Simulation summary

Formula & System & Method & Product Ti-Cl bond length (new bond) [Å] & Product N-H bond length (new bond) [Å] \\
\hline
β-Si₃N₄(0001) with surface group densities of 6.0 nm⁻² for NH₂ and 6.0 nm⁻² for NH & etch step (*N)2(*NH)TiF + HCl(g) → (*N)2TiClF···*NH2 (HCl adding across the Ti-N back bond (to *NH); Ti in place of the reacting Si atom), periodic slab with a lateral area of 1.50 nm² & r2SCAN+rVV10 & 2.47 & 1.04 \\